Calculations on RbMgSbBr6 in P312 with PET-OMat-S (machine-learned potential) yield a V/N of 38.6 Å3/atom. Calculations on HfZr$_3$WC$_5$ in R3m, rhombohedral with PBEsol yield a DOS near E$_F$ (about ±0.4 eV) of 0.241 states/eV per atom.